DFT results

Calculations on vacancy-compensated B-doped Pca2₁ ZrO2, B on 12.5% of cation sites and vacancies on 3.12% of O sites (stress-free, one quasi-random Zr28B4O62 cell) with r2SCAN+rVV10 (remark: the polar phase is strongly distorted) yield a mean Born effective charge of B of 2.43 e, a mean Born effective charge of Zr of 5.24 e and a mean Born effective charge of O of -2.52 e.